{"formula": "orthorhombic dinickel silicide", "sg": "Cmcm, no. 63", "measured": "Ni2Si (Pbnm, Pnma): bulk modulus 147 GPa (third-order Birch-Murnaghan fit to 75 GPa, X-ray diffraction); Ni2Si (Pnma): Young's modulus 160.88 GPa; Ni2Si (orthorhombic, Pnma): density 7.23 g/cm³", "xc": "r2SCAN", "shear modulus [GPa]": 50.9, "Young's modulus [GPa]": 142, "Poisson ratio": 0.39, "density [g/cm³]": 7.58, "hydrostatic bulk modulus [GPa]": 222, "universal anisotropy index": 7.7}